{"compound": "non-crystalline InGaZnO4", "system": "In atom (bonded to 6 O; 3.72 Å from the defect) at an O vacancy holding one H (charge +1; as H on metal; the missing O was bonded to 3 In and 1 Zn; nearest metals Zn at 2.1 Å, In at 2.1 Å, In at 2.6 Å, In at 2.8 Å and Ga at 3.0 Å)", "method": "LAK on r²SCAN geometries", "remark": "such values missed their lab check, which had only other elements; a learned potential made the glass; the structure isn't a minimum in HSE06", "quadrupole coupling constant C_Q of ¹¹⁵In [MHz]": 214}